Calculated properties

Ag1 In1 O1 (space group #216); SevenNet-0 (machine-learned potential); ΔHf -0.13 eV atom⁻¹
As2 In4 P1 Sb1 (space group #111); PET-OMAD-S+D3(BJ) (machine-learned potential); ΔHf -0.08 eV atom⁻¹
stishovite (SiO2); vdW-DF-C09; ΔHf -2.85 eV atom⁻¹; vs observed: formation enthalpy = -874.4 kJ/mol (stishovite, 298 K)
Ga4Sb3P (space group P-43m); r2SCAN meta-GGA (remark: doubtful: it includes the strain energy of another functional's geometry); ΔHf -0.25 eV atom⁻¹
Hf1 Sb2 Sr1 Te2 (space group #99); DFT (PBE); ΔHf -0.77 eV atom⁻¹
Zn6SnO8 (space group Fm-3m); r2SCAN meta-GGA; ΔHf -1.54 eV atom⁻¹
O12 Re1 W3 (space group #25); DFT (PBE) (remark: doubtful: it includes the strain energy of another functional's geometry); ΔHf -1.97 eV atom⁻¹
Al2 Ba3 O8 Ti1 (space group #8); SevenNet-0 (machine-learned potential); ΔHf -2.85 eV atom⁻¹
Pd2HgFeO4 (space group C2/m); DFT-LDA; ΔHf -0.80 eV atom⁻¹
WIrCoNi (space group Pmmm); DFT-LDA; ΔHf -0.15 eV atom⁻¹
Cs4 Dy1 S9 V3 (space group #146); DFT (PBE); ΔHf -1.45 eV atom⁻¹
Ca6 Cr3 O12 Rh1 (space group #148); PBE+U; ΔHf -2.73 eV atom⁻¹
Br2 Cd1 Cl4 Cs2 Sn1 (space group #139); DFT (PBEsol); ΔHf -1.48 eV atom⁻¹
ordered Mo0.5W0.5Te2 (space group #187); rVV10 (remark: doubtful); ΔHf -0.08 eV atom⁻¹
Al1 La2 O6 Sc1 (space group #123); DFT (PBE) (remark: doubtful: it includes the strain energy of another functional's geometry); ΔHf -3.30 eV atom⁻¹
CdZn7S6Te2 (space group P3m1); PET-OMat-S (machine-learned potential); ΔHf -0.65 eV atom⁻¹
InGa4As5 (space group R3m); DFT (PBE); ΔHf -0.31 eV atom⁻¹
CsLaSb2O7 (space group P4/mmm); DFT (PBEsol) (remark: doubtful: it includes the strain energy of another functional's geometry); ΔHf -1.91 eV atom⁻¹
Ag1 Co1 Sn2 (space group #31); DFT (PBE); ΔHf 0.11 eV atom⁻¹
As1 Ga1 S2 Te1 (space group #44); r2SCAN meta-GGA; ΔHf -0.18 eV atom⁻¹
Ba1 Ca1 Hf2 O6 (space group #38); DFT (PBEsol); ΔHf -3.45 eV atom⁻¹
Sb2SiO5 (space group Imm2); r2SCAN+D3(BJ) (remark: doubtful: it includes the strain energy of another functional's geometry); ΔHf -1.43 eV atom⁻¹
ordered Sc2Te1.5Se1.5, isolated sheet; DFT (PBEsol) (remark: doubtful: it includes the strain energy of another functional's geometry); ΔHf -1.44 eV atom⁻¹
Fe1 H6 Mg1 Sr1 (space group #216); DFT (PBEsol); ΔHf -0.42 eV atom⁻¹
Sb2CS (space group R3m); DFT (PBEsol); ΔHf 0.67 eV atom⁻¹
Ca1 Mo1 O6 Sr2 (space group #225); SCAN (remark: doubtful: it includes the strain energy of another functional's geometry); ΔHf -2.93 eV atom⁻¹
Cl3 Cu2 (space group #167); DFT-LDA; ΔHf -0.64 eV atom⁻¹
La1 Lu1 S8 Ta2 (space group #8); PET-OMat-S (machine-learned potential); ΔHf -1.27 eV atom⁻¹
Ga3 S1 Se2 (space group #8); PET-OMAD-S+D3(BJ) (machine-learned potential); ΔHf -0.59 eV atom⁻¹
CsTiOSe (space group Pmm2); DFT-LDA; ΔHf -1.67 eV atom⁻¹
L12 TiAl3 (space group Pm-3m); DFT-LDA; ΔHf -0.42 eV atom⁻¹; vs observed: TiAl3 (I4/mmm): formation enthalpy = -35 kcal/mol (298 K)
Au4 P2 Sr1 (space group #166); DFT (PBE); ΔHf -0.28 eV atom⁻¹